| Formula | Symmetry | Case | Theory | Remark | Result |
|---|---|---|---|---|---|
| wurtzite Al0.75Sc0.25N with Ge on 6.25% of the cation sites and compensating vacancies on 2.08% of the cation sites | - | stress-free, one quasi-random Al32Sc12Ge3N48 cell | r2SCAN | not checked against measurements | a lattice parameter 3.228 angstrom; c lattice parameter 5.028 angstrom |
| O impurity at a Σ19 [1$\bar{1}$0](331) symmetric tilt GB in fcc Cu | - | one impurity atom per 1.11 nm² | r2SCAN | only its sign was checked against measurements | change in ideal work of separation per segregant atom, Rice-Wang thermodynamic model, segregant at its most favourable site on either fracture surface (negative if embrittling) -1.11 eV; change in the Griffith work of interfacial separation due to the solute (most stable site on either fracture surface) -0.16 J/m2 |
| phosphosilicate glass with one P to eight Si (modelled as Si32P4O74) | - | one Kr atom, at one cell's bottleneck, in a ring of 11 Si, 1 P and 12 O atoms, centred 2.07 Å from the nearest atom of the undisturbed glass, closest contact Kr to O 2.65 Å, at the transition state | r2SCAN+rVV10 | the glass is a bond-switching model | harmonic wavenumber ν̃ of the highest-frequency guest mode in a rigid glass matrix 170 cm-1; guest harm. vib. freq. (2nd highest, glass fixed) 90 cm-1 |
| elementary step MoF$_3$* + * → MoF$_2$* + F* on tetragonal MoSi$_2$(112) with Si termination | - | - | harmonic transition-state theory on rev-vdW-DF2 | this method missed its lab check on barriers; further bonds break past the saddle | lg(k$_{fwd}$/s⁻¹) at 200 °C 12.3; lg(k$_{fwd}$/s⁻¹) at 300 °C 12.5; lg(k$_{fwd}$/s⁻¹) at 400 °C 12.5 |
| adlayer of Cp on Si-terminated C54-TiSi2(111) | - | simulation cell of 1.36 nm² in the surface plane | rev-vdW-DF2 | - | work function for an areal density of 1.5 adsorbates per nm² 4.30 eV; mean Bader partial charge summed over each adsorbate, at 1.5 adsorbates per square nanometer -0.56 e; work function for an areal density of 2.2 adsorbates per nm² 4.30 eV; mean Bader partial charge summed over each adsorbate, at 2.2 adsorbates per square nanometer -0.57 e; work function for an areal density of 2.9 adsorbates per nm² 4.33 eV; mean Bader partial charge summed over each adsorbate, at 2.9 adsorbates per square nanometer -0.57 e |
| NbP | I4$_1$md | unsupported (112) film with a thickness of 1.09 nm, made, Nb-terminated upper face, dissimilar lower face, 10 atomic layers | PBEsol on rescaled r2SCAN geometries | functionals differ widely on its moments | N(E$_F$) 0.421 states/(eV atom) |
| NH$_3$-covered Ni/Si-terminated NiSi(111) | - | simulation cell of 1.16 nm² in the surface plane | r2SCAN+rVV10//rev-vdW-DF2 | not checked against measurements; at best metastable in rev-vdW-DF2 | adsorption energy per adsorbate averaged over the adlayer, 3.5 per square nanometre, negative if bound -0.91 eV; adsorption energy per adsorbate averaged over the adlayer, 4.3 per square nanometre, negative if bound -0.73 eV; adsorption energy per adsorbate averaged over the adlayer, 5.2 per square nanometre, negative if bound -0.55 eV |
| AlN(10$\bar{1}$0) with NH$_2$ and H coadsorbed one per site on all first-layer Al and N atoms respectively | - | band of the bend of NH bonded to three Al (the 3rd highest in wavenumber of 4 such; one mode per cell) at the reacting site after the step N-H* + SiMe3(NMe2) → N-SiMe3* + HNMe2, lateral cell size 0.9 nm² | r2SCAN+rVV10 | the product may have lower forms | harmonic frequency 934 cm-1; harmonic freq. (deuterated, H → D) 734 cm-1 |
| gas-phase reaction CoCp(CO) + Si(OH)(CH3)(OSiH3)2 → CoH(OSi(CH3)(OSiH3)2)Cp(CO) | - | second reactant: a molecular model of a silanol beside a methyl; surface modeled: a low-k organosilicate | transition-state theory with Eckart tunneling on PW6B95-D3(BJ)//ωB97X-D3(BJ) | not checked against measurements; needs a change of spin, so may be far slower | log10(k$_∞$/cm³ molecule⁻¹ s⁻¹) at 100 °C on the singlet surface -29.6; log10(k$_∞$/cm³ molecule⁻¹ s⁻¹) at 200 °C on the singlet surface -27.2; log10(k$_∞$/cm³ molecule⁻¹ s⁻¹) at 300 °C on the singlet surface -25.6; log10(k$_∞$/cm³ molecule⁻¹ s⁻¹) at 400 °C on the singlet surface -24.4 |
| reaction Co(cyclo[CCHCHCHCH])(Cp)* → Co(Cp)* + cyclo[CCHCHCHCH]* on Al/Co-terminated CoAl(110) | - | - | r2SCAN+rVV10//rev-vdW-DF2 | the same calculation in rev-vdW-DF2 missed its lab check; the energy of spin polarization is rev-vdW-DF2's; the program warned about an electronic state; the slab's lower magnetic state isn't used | E$_a$ from the adsorbed reactant 0.95 eV |
| SiO$_2$(101) (α-cristobalite, 4.9 single silanols/nm²) | - | band of the O-H stretch of hydrogen-bonded OH bonded to Hf and Si (one mode per cell) at the reacting site after the step O-H* + HfBr4 → O-HfBr3* + HBr, lateral cell size 1.6 nm² | rev-vdW-DF2 | the product may have lower forms | avg. bond length (stretching bonds) 0.991 angstrom |
| gas-phase reaction Ir(MeCp)(chd) → IrH(chd) + cyclo[C(CH2)CHCHCHCH] | - | chd: 1,3-cyclohexadiene | ωB97M(2)//PBE0-D3(BJ) | not checked against measurements | enthalpy of reaction at 298 K 402.0 kJ mol⁻¹ |
| gas-phase oxidative addition Rh(acac)(cod) + HI → RhH(acac)(cod)I | - | acac: acetylacetonate, cod: 1,5-cyclooctadiene | ωB97M-V//ωB97X-D3(BJ) | this method missed its lab check on activation energies | activation enthalpy ΔH‡ at 298 K for the singlet pathway from isolated reactants 12.6 kJ mol⁻¹ |
| an isolated pair of neutral Mn and Pb atoms | - | lowest electronic state found, relative to the separate atoms | scalar-relativistic Hartree-Fock | not checked against measurements | energy relative to the separated atoms at R = 0.8 Å 479.0 eV; energy relative to the separated atoms at R = 0.9 Å 303.2 eV |
| gaseous Al(nPr)Cl | - | name: chloro(propyl)aluminium | B2GP-PLYP-D3(BJ)//ωB97X-D3(BJ) | not checked against measurements | ionisation energy (vertical) 7.51 eV; vertical EA 1.01 eV; EA_ad 1.44 eV; first VDE of the corresponding monoanion 1.78 eV |
| loss of one H atom from adsorbed CH$_3$C(CH$_2$)CH$_3$ to the Ru(0001) surface, leaving CH$_3$C(CH)CH$_3$* and H* | - | - | harmonic transition-state theory on rev-vdW-DF2 | this method missed its lab check on barriers | lg(k$_{fwd}$/s⁻¹) at 200 °C 11.6; lg(k$_{fwd}$/s⁻¹) at 300 °C 11.9; lg(k$_{fwd}$/s⁻¹) at 400 °C 12.1; log10 of the reverse rate constant in s⁻¹ at 300 °C, per site at unit coverages 7.7; base-10 logarithm of the reactive sticking coefficient at 300 °C 0.0 |
| the gas-phase oxidative addition RhCl(PF3)2 + N2H4 → Rh(NH2)2Cl(PF3)2 | - | - | ωB97M-V//ωB97X-D3(BJ) | this method missed its lab check on activation energies; a structure keeps a stray imaginary mode | Δ‡H at 298 K (triplet PES, referenced to separated reactants) 149.5 kJ mol⁻¹ |
| gas-phase reaction AlH2F → AlH + HF | - | - | transition-state theory on PBE0-D3(BJ) with Lindemann falloff | the same calculation in ωB97M-V missed its lab check on main-group rates | log10 of the first-order rate constant in s⁻¹ at 300 °C under 100 Pa of N$_2$ -17.2 |
| gas-phase reaction cyclo[C(CH(CH3)2)CH2CH2CH(CH3)CH2CH] → cyclo[C(C(CH2)(CH3))CH2CH2CH(CH3)CH2CH] + H2 | - | - | ωB97M-V//PBE0-D3(BJ) | not checked against measurements | enthalpy of reaction at 298 K 113.6 kJ mol⁻¹ |
| Al(C$_2$H$_5$)$_2$* → Al(C$_2$H$_5$)* + C$_2$H$_5$* on Al-terminated RuAl(100) | - | - | harmonic transition-state theory on optB88-vdW//rev-vdW-DF2 | the same calculation in rev-vdW-DF2 missed its lab check on barriers | lg(k$_{fwd}$/s⁻¹) at 200 °C 8.0; lg(k$_{fwd}$/s⁻¹) at 300 °C 8.8; lg(k$_{fwd}$/s⁻¹) at 400 °C 9.4; log10 of the reverse rate constant in s⁻¹ at 300 °C, per site at unit coverages 10.3 |
| GaN, layered hexagonal, buckling suppressed by constraint, cation-site dopants Mg (25%) and Hf (25%) | - | relaxed lattice parameters and positions (zero stress), one Ga$_{24}$Mg$_{12}$Hf$_{12}$N$_{48}$ SQS, no configurational averaging | r2SCAN+rVV10 | - | V/N$_{cation}$ 23.95 Å3; unit-cell c/a ratio 1.293 |
| gas-phase ion-pair formation e⁻ + GeMe(SiH3) → GeMe⁺ + SiH3⁻ + e⁻ | - | - | CCSD(T)//ωB97X-D3(BJ) | not checked against measurements | thermochemical threshold E$_{th}$(0 K) 8.03 eV |
| baddeleyite (ZrO$_2$) | - | tellurium on the oxygen site, charge 0, on the O site with 3 Zr at 2.05 to 2.16 Å, atom: Zr with 6 O at 2.04 to 2.42 Å and 1 Te at 2.61 Å, 2.6 Å from the defect | r2SCAN | - | ground-state partial charge on zirconium from Bader analysis 2.45 e; change in Zr Bader charge relative to the perfect crystal -0.21 e |
| elementary step cyclo-CH(SiCl$_2$)CHCHCHCH* → (Cp)* + SiCl$_2$* on the Si termination of PtSi(011) (cell axes b < a < c) | - | - | harmonic transition-state theory on rev-vdW-DF2 | this method missed its lab check on barriers | lg(k$_{fwd}$/s⁻¹) at 200 °C -1.2; lg(k$_{fwd}$/s⁻¹) at 300 °C 1.4; lg(k$_{fwd}$/s⁻¹) at 400 °C 3.3; log10 of the reverse rate constant in s⁻¹ at 300 °C, per site at unit coverages 5.9 |
| bixbyite In$_2$O$_3$ | - | nitrogen in an interstitial position, charge +1, spin 1, about C1 symmetry, nucleus: O with 1 N at 1.25 Å and 2 In at 2.19 to 2.36 Å, part of the defect, 1.25 Å from the atom with the most spin | HSE06 | - | PAW-sphere p spin population of the atom 0.507 electrons |
| unsupported 3-cation-layer HfO$_2$ (101) slab cleaved from the centrosymmetric orthorhombic Pbcn phase | - | indexing cell: 4.9 × 5.7 × 5.2 Å, adsorbates: none | PBEsol on r2SCAN+rVV10 geometries | not checked against measurements; the film left that phase as it relaxed, and what it became depends on the search | surface excess energy per unit area relative to the parent crystal, averaged over both sides 1.263 J/m2; relative energy with the bulk monoclinic (P21/c) phase set to zero 1205.4 meV per cation; absolute difference in E$_{vac}$ between the top and bottom surfaces 0.03 eV |
| CH$_3$N(CH$_2$)CH$_2$CH$_2$N(CH$_3$)CH$_3$* → CH$_3$N(CH$_3$)CH$_2$CH$_2$NCH$_3$* + CH$_2$* on Si-terminated CoSi$_2$(111) | - | - | optB88-vdW//rev-vdW-DF2 | the same calculation in rev-vdW-DF2 missed its lab check | E$_a$ from the adsorbed reactant 0.54 eV |
| osbornite (TiN) | - | oxygen–vacancy pair moving on the nitrogen sublattice, path: the lowest for long-range travel | RPBE | a rival form or path lies close; not checked against measurements | lowest eigenvalue of the saddle-point elastic dipole tensor relative to the orientation-averaged ground state (positive for lattice expansion) 5.6 eV; middle eigenvalue of ΔP = P$_{saddle}$ − ⟨P$_{ground}$ state⟩, with ⟨ ⟩ the average over orientations (positive for lattice expansion) 8.0 eV; highest principal value of the activation elastic dipole tensor (saddle point minus orientation-averaged ground state, positive for expansion) 18.0 eV |
| gaseous CoOBr2⁻ | - | quintet, anion of: dibromooxocobalt | ωB97X-D3(BJ) | - | net Hirshfeld charge on the Co atom 0.24 e; net Hirshfeld charge on the O atom -0.41 e; Hirshfeld charge q(Br) per atom -0.41 e; Hirshfeld spin density on Co 2.79; Hirshfeld spin density on O 0.94; Hirshfeld spin population per Br atom 0.13 |
| loss of one H atom from adsorbed CH$_2$CH to the W(110) surface, leaving C$_2$H$_2$* and H* | - | - | RPBE//rev-vdW-DF2 | not checked against measurements | ΔE$_{rxn}$ (species adsorbed separately) -1.32 eV |
| amorphous In-Ga-Zn oxide (In:Ga:Zn = 4:1:1) | - | O atom (bonded to 3 In and 1 Ga; 2.87 Å from the defect) at interstitial H (charge +1; as a hydroxyl; nearest metals Ga at 2.4 Å, In at 2.6 Å, In at 2.6 Å, In at 2.9 Å and Ga at 3.2 Å) | LAK on r2SCAN geometries | such values missed their lab check; a learned potential made the glass | ¹⁷O NMR quadrupolar coupling parameter C_Q -3.34 MHz |
| amorphous InGaZnO4 (cooled at 270 K/ps) | - | O atom (bonded to 2 In and 1 Ga; to 3 In and 1 Ga without the defect; 3.62 Å from the defect) at an O vacancy (charge +2; the missing O was bonded to 1 In, 1 Ga and 1 Zn; nearest metals Zn at 2.1 Å, In at 2.5 Å, Ga at 3.0 Å, Ga at 3.1 Å and Ga at 3.5 Å) | r2SCAN | not checked against measurements; a learned potential made the glass; without the cell's charged background, about 0.2 eV higher per unit of positive charge; with the core hole its sign may differ | O 1s binding energy shift without final-state effects, relative to the O average in the defect-free film -0.04 eV; initial-state ΔBE(O 1s) vs. the same atom without the defect 0.05 eV |